Simulation summary

- hydroxylated ZrO2(-111) in the monoclinic phase, with 4.5 bridging OH/nm², tetrakis(dimethylamido)hafnium adsorbed on a full inhibitor layer of butanal (bound by butanal + H* → C4H9O*; 3.0 per nm²), less one molecule per cell,, in-plane cell area 1.33 nm²: r2SCAN+rVV10 minimum interatomic distance between N of the adsorbed molecule and Zr of the substrate surface 2.37 Å, minimum interatomic distance between Hf of the adsorbed molecule and O of the substrate surface 2.30 Å, height of the precursor Hf atom above the topmost heavy atom of the undisturbed layer -1.9 Å, Q_Bader(adsorbate) 0.09 e